Computed values

We ran optB86b-vdW on Pt substituting for Ru (Pt_Ru) (site 4 of 4) in trigonal Ru4Co7Ni in P3m1 (x_Pt = 8.33%) and found that its density of states within about 0.4 eV of the Fermi level is 1.197 states/eV per atom, its spin polarisation near the Fermi level is -18.25 %, its net spin moment of the cell is 28.27 μB and its largest spin moment on one atom is 1.659 μB.
We ran r2SCAN+SOC on rhombohedral Zr5Ti2N7 in R-3m and found that its density of states within about 0.4 eV of the Fermi level is 0.349 states/eV per atom.